Simulation summary

Calculations on an In monomer on bare RuAl(110) with transition-state theory on rev-vdW-DF2 (remark: the same calculation in r2SCAN+rVV10 missed its lab check on barriers) yield a single-path hopping rate in the second most favorable direction at 25 °C of 90 s⁻¹, a single-path hopping rate in the second most favorable direction at 100 °C of 11000 s⁻¹, a single-path hopping rate in the second most favorable direction at 250 °C of 2.8e+06 s⁻¹ and a single-path hopping rate in the second most favorable direction at 400 °C of 5.9e+07 s⁻¹.
Calculations on a single H adatom on Ir(110) with transition-state theory on PBEsol (remark: the same calculation in r2SCAN+rVV10 missed its lab check on barriers) yield a single-path hopping rate in the second most favorable direction at 25 °C of 2.2e+08 s⁻¹, a single-path hopping rate in the second most favorable direction at 100 °C of 2e+09 s⁻¹, a single-path hopping rate in the second most favorable direction at 250 °C of 2.9e+10 s⁻¹ and a single-path hopping rate in the second most favorable direction at 400 °C of 1.3e+11 s⁻¹.
With transition-state theory on PBEsol, we obtain for a single Ru atom adsorbed on a pseudomorphic Rh bilayer on Cu(111) (remark: not checked against measurements; a lower site may have been missed; the adatom is metastable, as it's lower once it enters or rearranges the surface; the adatom is partly embedded, or the surface buckles under it; probably depends on the cell's size; functionals disagree on its spin; the added element's arrangement is assumed; the prefactor is assumed, and may be tenfold off) a single-path hopping rate in the second most favorable direction at 25 °C of 2.4e+07 s⁻¹, a single-path hopping rate in the second most favorable direction at 100 °C of 3.7e+08 s⁻¹, a single-path hopping rate in the second most favorable direction at 250 °C of 9e+09 s⁻¹ and a single-path hopping rate in the second most favorable direction at 400 °C of 5.6e+10 s⁻¹.
With transition-state theory on HSE06//r2SCAN+rVV10 with r2SCAN+rVV10's prefactor, we obtain for a Sb monomer on bare InP(110) (remark: the same calculation in r2SCAN+rVV10 missed its lab check on barriers) a single-path hopping rate in the second most favorable direction at 25 °C of 7.2e-05 s⁻¹, a single-path hopping rate in the second most favorable direction at 100 °C of 0.16 s⁻¹, a single-path hopping rate in the second most favorable direction at 250 °C of 1000 s⁻¹ and a single-path hopping rate in the second most favorable direction at 400 °C of 130000 s⁻¹.
Calculations on an individual Si atom on the (110) surface of Ag with transition-state theory on PBEsol with r2SCAN+rVV10's prefactor (remark: the same calculation in r2SCAN+rVV10 missed its lab check on barriers) yield a single-path hopping rate in the second most favorable direction at 25 °C of 4.4e-11 s⁻¹, a single-path hopping rate in the second most favorable direction at 100 °C of 1.7e-06 s⁻¹, a single-path hopping rate in the second most favorable direction at 250 °C of 0.29 s⁻¹ and a single-path hopping rate in the second most favorable direction at 400 °C of 230 s⁻¹.
With transition-state theory on r2SCAN+rVV10, we obtain for an individual Ni atom on the (211) surface of Mo (remark: this method missed its lab check on barriers; the slab's magnetism may be an artefact) a single-path hopping rate in the second most favorable direction at 25 °C of 8.7e-13 s⁻¹, a single-path hopping rate in the second most favorable direction at 100 °C of 7.3e-08 s⁻¹, a single-path hopping rate in the second most favorable direction at 250 °C of 0.030 s⁻¹ and a single-path hopping rate in the second most favorable direction at 400 °C of 39 s⁻¹.
Calculations on a single Fe adatom on W(100) with transition-state theory on PBEsol with r2SCAN+rVV10's prefactor (remark: the same calculation in r2SCAN+rVV10 missed its lab check on barriers) yield a single-path hopping rate in the second most favorable direction at 25 °C of 3.1e-12 s⁻¹, a single-path hopping rate in the second most favorable direction at 100 °C of 2.2e-07 s⁻¹, a single-path hopping rate in the second most favorable direction at 250 °C of 0.075 s⁻¹ and a single-path hopping rate in the second most favorable direction at 400 °C of 87 s⁻¹.
With transition-state theory on HSE06//r2SCAN+rVV10 with r2SCAN+rVV10's prefactor, we obtain for a Fe monomer on bare AlN(10-10) (remark: the same calculation in r2SCAN+rVV10 missed its lab check on barriers) a single-path hopping rate in the second most favorable direction at 25 °C of 3.6e-12 s⁻¹, a single-path hopping rate in the second most favorable direction at 100 °C of 2.6e-07 s⁻¹, a single-path hopping rate in the second most favorable direction at 250 °C of 0.095 s⁻¹ and a single-path hopping rate in the second most favorable direction at 400 °C of 110 s⁻¹.